Computed values

r2SCAN run on Mg2PtSn in #123, Al substitutional on Pt (AlPt), sublattice concentration 1/8 finished: unit-cell parameter a = 3.128 Å, c-axis lattice parameter = 7.979 Å, average distance from the dopant site to its 8 nearest neighbors = 2.849 Å, relative change in volume per atom = 1.491 %
r2SCAN run on (1 1 0) V4MnAl surface in #123, 6.3 Å slab (remark: doubtful) finished: electron work function = 4.66 eV
HSEsol run on CuCdGaS3 in #8 finished: computed electronic band gap = 1.54 eV
r2SCAN run on (11-20) Hf2TiNbN4 surface in #160, 6.2 Å slab finished: computed electronic band gap = 0.00 eV
r2SCAN run on Rh4Co in #139 finished: net magnetic moment μ = 0.59 μB per atom
MACE-MPA-0 (machine-learned potential) run on ζ′-Au5Sn, Y substitutional on Au (YAu) (next to 10 Au and 2 Sn), sublattice concentration 1/20 finished: substitution energy = -2.43 eV
r²SCAN+D4 run on Al6BAs7 in #160, neutral vacant B site (VB), 56-site supercell, all Δμ = 0 relative to the elemental phases (remark: doubtful: it includes the strain energy of another functional's geometry) finished: E_form = 0.56 eV
PET-OMat-S (machine-learned potential) run on Ni5Al2Ge in C2/m, Zn substituting for Al, 1 in 8 finished: substitution energy = 0.63 eV